DFT results

| Crystal | System | Method | Remark | Normal stress at 0% strain [GPa] | Normal stress at 3% strain [GPa] | Normal stress at 6% strain [GPa] | Normal stress at 9% strain [GPa] | Normal stress at 12% strain [GPa] | Normal stress at 13.5% strain [GPa] |
|---|---|---|---|---|---|---|---|---|---|
| Ni substituting for Cu at the Σ5 (310)[001] symmetric tilt grain boundary in fcc Cu | one Ni atom per 0.20 nm² of boundary, pulled along its normal at 0 K with the lateral lattice held, 40-site bicrystal 3.6 Å across at its narrowest with boundaries 12 Å apart, strain counted from the clean bicrystal's length, tension positive | RPBE | the boundary hardly binds this guest, so it's unlikely to reach this coverage | 1.1 | 5.1 | 8.0 | 10.2 | 11.9 | 12.6 |